## TiV₉O₂₅ in P1
r2SCAN+U results
energy above competing phases: 39 meV/atom

## B2 LiPd
DFT-r2SCAN results
energy above competing phases: 23 meV/atom
states at Fermi level: 0.28 per eV per atom

## Dy₁₅AsO₂₄ in P1
DFT-r2SCAN results
energy above competing phases: 41 meV/atom

## Zr2NiSi4SbTe in Cmmm
DFT-r2SCAN results
energy above competing phases: 26 meV/atom
states at Fermi level: 0.16 per eV per atom

## Cs₂Ir₉Al₇Sb₂ in P4/nmm
r2SCAN+rVV10 results
remark: with spin-orbit coupling
energy above competing phases: 34 meV/atom

## K₅Ba₃Bi₄Hf₄O₂₄ in P4̄2m
DFT-r2SCAN results
energy above competing phases: 15 meV/atom

## ScInSe2 in P63/mmc
r2SCAN+rVV10 results
energy above competing phases: 32 meV/atom

## SnWO₄ in Pnma
DFT-r2SCAN results
energy above competing phases: 67 meV/atom

## ordered Ba₀.₅Ca₀.₅H₂ in P4/nmm
DFT-r2SCAN results
energy above competing phases: 27 meV/atom

## Li₈Ag₂₄Po₅ in P3̄
DFT-r2SCAN results
remark: with spin-orbit coupling
energy above competing phases: 31 meV/atom

## Ti3O3N2 in Cmc21
DFT-HSE06 results
energy above competing phases: 0 meV/atom

## HgTiO₃ in R3c
r2SCAN+rVV10 results
remark: with spin-orbit coupling
energy above competing phases: 57 meV/atom

## ThGeO in Cmcm
DFT-r2SCAN results
energy above competing phases: -2 meV/atom
states at Fermi level: 0.16 per eV per atom

## La5Th3Ge6 in P1
DFT-r2SCAN results
remark: with spin-orbit coupling
energy above competing phases: 41 meV/atom

## Ag₂₄(AsO₄)₇(PO₄) in R3
DFT-HSE06 results
energy above competing phases: 4 meV/atom

## TaNb₃₈O₄₀ in P1
DFT-r2SCAN results
energy above competing phases: 33 meV/atom
states at Fermi level: 0.35 per eV per atom

## Zr₉Be₈PbSi₈Bi in P3m1
DFT-r2SCAN results
energy above competing phases: 29 meV/atom

## Ba₈Ru₇O₂₄ in P3̄m1
DFT-r2SCAN results
energy above competing phases: -1 meV/atom

## Ti₄GeN₃ in R3̄m
DFT-r2SCAN results
energy above competing phases: 51 meV/atom
states at Fermi level: 0.56 per eV per atom

## AgBiOTe in P4/nmm
DFT-HSE06 results
remark: with spin-orbit coupling
energy above competing phases: 41 meV/atom

## Ag₁₆In₁₆PSe₁₅S₁₅At in P1
HSEsol results
energy above competing phases: 16 meV/atom

## CuHf3V8O24 in P-1
DFT-HSE06 results
energy above competing phases: 48 meV/atom

## Zn20Ge2Si18AsN39 in P1
DFT-r2SCAN results
energy above competing phases: 53 meV/atom
cohesive energy: 4.73 eV/atom

## Mn₂GeSi₄O₁₂ in P1̄
r2SCAN+U+rVV10 results
energy above competing phases: 51 meV/atom

## Cu₁₆Cd₇PdSi₈Te₈S₂₄ in Cm
r2SCANh results
energy above competing phases: 66 meV/atom

## La₂Th₂Ge₃ in I2₁3
DFT-r2SCAN results
remark: with spin-orbit coupling
energy above competing phases: 42 meV/atom